Computed values

crystal & space group & method & shear modulus of elasticity [GPa] & Young's modulus [GPa] & Poisson's ratio ν & density ρ [g/cc] & bulk modulus B [GPa] & elastic anisotropy index Aᵁ \\
\hline
W2FeB2 & Immm & r2SCAN meta-GGA & 200 & 496 & 0.24 & 14.3 & 318 & 0.31 \\
Sc3RuRh2Al3 & P-62m & r2SCAN meta-GGA & 29.0 & 80.8 & 0.39 & 5.77 & 120 & 2.8 \\